According to DFT (r2SCAN), BaLaPd₂P₂ (P3̄m1) has a volume per atom of 23 Å³/atom.

According to r2SCAN+D3(BJ), ordered NbTe₀.₂₅S₁.₇₅ (P3m1) has a volume per atom of 20 Å³/atom.

According to DFT (PBEsol), Zr4AuGa (P4/mcc) has a volume per atom of 20 Å³/atom.

According to DFT (PBEsol), CaMgO₄ (P2₁/c) has a volume per atom of 11 Å³/atom.

According to DFT (PBEsol), CrZn₈ (I4/mmm) has a volume per atom of 14 Å³/atom.

According to DFT (PBEsol), CaAlAsO (P63mc) has a volume per atom of 18 Å³/atom.

According to MACE-MPA-0+D3(BJ) (machine-learned potential), BaCaPb (P4/nmm) has a volume per atom of 38 Å³/atom.

According to PET-OMat-S (machine-learned potential), Co₂Pt₂NiAl (P4mm) has a volume per atom of 13 Å³/atom.